Simulation summary

PBEsol predicts that 21R-SiC (R3m) (+4.5% [1-100]/[0001] shear strain) has a harmonic average of the effective mass of holes over crystal directions of 0.582 m_e, a ΔE vs. the undeformed cell of 10.51 meV atom⁻¹ and a shear stress τ of 7.218 GPa. When unstrained SiC (phase not stated) is measured, the hole mass is 1 m_e (mean value). r²SCAN+D3(BJ) predicts that ordered CBr0.5I0.5 (C2/c) has a harmonic average of the effective mass of holes over crystal directions of 1.164 m_e. r2SCAN predicts that Ba2SnTe3 (C2/c) (+1.5% biaxial strain parallel to (001), zero out-of-plane strain) (remark: doubtful) has a harmonic average of the effective mass of holes over crystal directions of 1.206 m_e. PBEsol gives Zr2Pd2InBi (I-42d) a harmonic average of the effective mass of holes over crystal directions of 0.625 m_e, a G_VRH of 52.92 GPa, a Hill Young's modulus EH of 138.7 GPa, an elastic tensor component C11 of 184.5 GPa and an elastic tensor component C12 of 91.33 GPa. PBEsol predicts that Mg2LiAlTe4 (I-42m) has a harmonic average of the effective mass of holes over crystal directions of 0.497 m_e. r²SCAN+D3(BJ) gives C6H6F8O6 (C2/c) (at p = 4 GPa) (remark: doubtful) a harmonic average of the effective mass of holes over crystal directions of 1.826 m_e. r2SCAN gives Bi2AlS4Cl (C2/m) (at p = 1.5 GPa) a harmonic average of the effective mass of holes over crystal directions of 0.613 m_e. PBEsol gives CsRbCu2SSe (Amm2) (remark: doubtful) a harmonic average of the effective mass of holes over crystal directions of 0.511 m_e. OFR2 gives CaInAlSe4 (I-4) (+1% isotropic strain within the (100) plane) (remark: doubtful) a harmonic average of the effective mass of holes over crystal directions of 1.190 m_e. r2SCAN predicts that Ba2MgBi2 (Cmc21) (-2.4% uniaxial strain along [010]) has a harmonic average of the effective mass of holes over crystal directions of 0.286 m_e, a ΔE vs. the undeformed cell of 2.658 meV atom⁻¹ and a uniaxial stress (tension positive) of -0.830 GPa. SCAN+rVV10 gives ZrS2 (P63mc) (-1% biaxial strain in the (0001) plane) a harmonic average of the effective mass of holes over crystal directions of 0.816 m_e, a ΔE vs. the undeformed cell of 2.547 meV atom⁻¹ and an average in-plane normal stress (+ tensile, − compressive) of -1.681 GPa. rVV10 gives C4HN5 (P21/c) (+2.4% isotropic strain within the (010) plane) (remark: doubtful) a harmonic average of the effective mass of holes over crystal directions of 6.667 m_e.